First-principles data

an adlayer of acac on Cu(111), 1.41 nm² cell, acac: acetylacetonate; rev-vdW-DF2; work function for an areal density of 5.0 adsorbates per nm² 4.42 eV; average Bader charge per adsorbate at a coverage of 5.0 nm⁻² -0.63 e
step c-[CH(O)CH$_2$CH$_2$CHCHCH$_2$CH$_2$CH](ad) → cod(ad) + O(ad) on the (211) facet of Rh, cod: 1,5-cyclooctadiene; rev-vdW-DF2 (remark: this method missed its lab check); activation energy (E$_a$) relative to the adsorbed reactant state 0.80 eV